Calculated properties

r2SCAN ΔSCF on r2SCAN+rVV10 geometries run on fluorinated (001)-oriented m-HfO₂ slab with 7.6 bridge-bonded F atoms per nm², F atom (bonded to Cl, and to Hf of the surface) of intact adsorbed ClF3, at a coverage of 0.95/nm² (remark: not checked against measurements; one of several forms of this termination; the surface is metastable, as it has a lower form; at best metastable, as a reacted form is lower) finished: initial-state part of the F 1s shift (relative to F bonded to Cl in gaseous ClF3, 1.71 Å from its heavy neighbour) = 0.93 eV